Simulation summary

[PBE0-D3(BJ)//ωB97X-D3(BJ)] gaseous Fe(CO)4(PMe3), name: tetracarbonyl(trimethylphosphine)iron (remark: not checked against measurements): vertical detachment energy of the anion (weakly bound fragments) = 3.01 eV